Calculated properties

* RhMg$_{4}$Ge (#15): DFT-r2SCAN small-sphere absorption in water over the 400–700 nm range 16 μm²/μm³, small-sphere absorption in water over the 700–1350 nm range 5.0 μm²/μm³